Simulation summary

Compound; Symmetry; Method; Calculated minimum direct band gap [eV]
Ba3BeN2O; P4/mmm; r2SCANh; 1.446